Computed values

Within DFT (r2SCAN), Fe$_2$ZrHf [Fm$\bar{3}$m] is found to have a g(E$_F$) of 0.37 per eV per atom.
InZn$_2$Rh$_5$Y$_2$ [P4/mbm] was studied in DFT (r2SCAN), where its ratio of absorption cross-section to particle volume for a small sphere suspended in water at wavelengths of 400 to 700 nm equals 19 μm²/μm³ and its ratio of absorption cross-section to particle volume for a small sphere suspended in water at wavelengths of 700 to 1350 nm equals 5.2 μm²/μm³.